At the HSE06 level, orthorhombic Ga₆Ni₅Mn (space group Immm) (remark: not the ground state; doubtful: it relaxed to a cell whose proportions differ from the given one's by over 8%) shows a density of states within about 0.4 eV of the Fermi level of 0.266 states/eV per atom, a spin polarisation near the Fermi level of -8.61 % and a largest spin moment on one atom of 4.096 μB.

According to rMS-RPBEl, DyPtSb (space group I-4m2) (-1% uniaxial strain along [001]) has a density of states within about 0.4 eV of the Fermi level of 1.158 states/eV per atom and a largest spin moment on one atom of 4.706 μB.

According to r2SCAN, tetragonal Ni₂NpGe₂ (space group P4/mmm) (+1.5% uniaxial strain along [001], other dimensions held) has a density of states within about 0.4 eV of the Fermi level of 1.114 states/eV per atom, a spin polarisation near the Fermi level of -1.21 %, a largest spin moment on one atom of 3.626 μB, an energy relative to the unstrained cell of 2.155 meV/atom and a uniaxial stress, positive in tension of 2.560 GPa.

At the r2SCAN level, orthorhombic NiPd₂Fe₃ (space group Imma) (-0.8% biaxial strain in the (001) plane) shows a density of states within about 0.4 eV of the Fermi level of 0.633 states/eV per atom, a spin polarisation near the Fermi level of -59.75 %, a largest spin moment on one atom of 3.209 μB, an energy relative to the unstrained cell of 1.097 meV/atom and a mean in-plane stress, positive in tension of -1.750 GPa.

At the r2SCAN+rVV10 level, trigonal ordered Hf₀.₇₅Ti₀.₂₅Se₁.₇₅Te₀.₂₅ (space group P3m1) shows a density of states within about 0.4 eV of the Fermi level of 0.193 states/eV per atom.

According to r2SCAN, Hf3TaS2Te5Se (space group Pm) has a density of states within about 0.4 eV of the Fermi level of 0.364 states/eV per atom.

At the WC level, monoclinic V₃Mg₂O₈ (space group C2/m) (-3% biaxial strain in the (001) plane) shows a density of states within about 0.4 eV of the Fermi level of 0.311 states/eV per atom, a spin polarisation near the Fermi level of 49.50 % and a largest spin moment on one atom of 0.734 μB.

According to LDA, orthorhombic Ni₄B₃ (at 9 GPa) has a density of states within about 0.4 eV of the Fermi level of 0.335 states/eV per atom.